Calculated properties

We ran DFT (LDA) on Na2AgTlF6 in R3 (remark: doubtful: it includes the strain energy of another functional's geometry) and found that its formation energy is -2.20 eV per atom.
We ran RPA@r²SCAN on Zr4B3C in Pm-3m, No. 221 and found that its formation energy is -0.55 eV per atom.
When GaLuO3 in Cmcm, No. 63 is calculated with DFT (r2SCAN) (remark: doubtful: it includes the strain energy of another functional's geometry), the formation energy is -2.95 eV per atom.
When Hg3SnSe3Te in Amm2 is calculated with hybrid DFT (HSE06) (remark: doubtful: it includes the strain energy of another functional's geometry), the formation energy is -0.17 eV per atom.
When In6AsN5 in P31m, No. 157 is calculated with DFT (PBEsol), the formation energy is 0.04 eV per atom.
We ran DFT (r2SCAN) on CoAl2Si2 in C2/m, No. 12 and found that its formation energy is -0.22 eV per atom.
We ran rSCAN on BaBF5 in Pmn21 (remark: doubtful: it includes the strain energy of another functional's geometry) and found that its formation energy is -3.64 eV per atom.
When TaTiSe4 in P2/m is calculated with HSE06+D3(BJ) (remark: doubtful: it includes the strain energy of another functional's geometry), the formation energy is -1.07 eV per atom.
We ran SevenNet-0 (machine-learned potential) on Mn6Te5S in R32, No. 155 (remark: not the ground state) and found that its formation energy is -0.16 eV per atom.
We ran MS1 on NbSn3Se8 in P3m1, No. 156 (remark: doubtful: it includes the strain energy of another functional's geometry) and found that its formation energy is -0.41 eV per atom.
We ran DFT (LDA) on Ru4Au5 in I4/mmm (remark: doubtful: it includes the strain energy of another functional's geometry) and found that its formation energy is 0.32 eV per atom.
When VRu3 in Pm-3m is calculated with DFT (r2SCAN), the formation energy is -0.09 eV per atom.